r²SCAN gives a (10-12)-oriented surface of Sc2Al in P6_3/mmc a work function of 3.68 eV.
r²SCAN gives a (10-10)-oriented surface of NbCrSi in P-62m a work function of 4.04 eV.